With RPBE, we obtain for W substituting for Al at the coincidence interface of Al3Sc(111) with Ti(0001) (one solute atom per 0.87 nm², matched at 1:4 surface cells, rotated by 0°, Ti strained by -1.6% and -1.6%) (remark: not checked against measurements; an idealized interface, with no sites tried inside the Ti) an impurity segregation energy at the most favourable site with respect to a substitutional lattice site in bulk Al₃Sc (negative = exothermic) of -0.02 eV.

Calculations on Co substituting for Al at the coincidence interface of Al3Sc(111) with Ru(0001) (one solute atom per 0.87 nm², matched at 3:13 surface cells, rotated by 16.1°, Ru strained by 2.7% and 2.7%) with RPBE (remark: not checked against measurements; an idealized interface, with no sites tried inside the Ru) yield an impurity segregation energy at the most favourable site with respect to a substitutional lattice site in bulk Al₃Sc (negative = exothermic) of 0.13 eV.

Calculations on substitutional W on the Sc sublattice at the Al₃Sc(111)/bilayer graphene coincidence interface (solute replacing Sc at its most compressed site, area per solute 0.87 nm², 3:16 surface unit-cell matching, misorientation 30°, graphene ε = 1.8% / 1.8%) with r²SCAN+rVV10 (remark: not checked against measurements; an idealized interface, with no sites tried inside the graphene) yield an energy change on moving the solute from a substitutional site in bulk Al₃Sc to the segregation site of -0.71 eV.

With DFT (r2SCAN), we obtain for substitutional Mg on the Al sublattice at the L12 Al₃Sc Σ11[11̄0](113) STGB (most open Al substitutional site, solute coverage 1/1.11 nm⁻²) (remark: not checked against measurements) an energy change on moving the solute from a substitutional site in bulk Al₃Sc to the segregation site of -0.16 eV.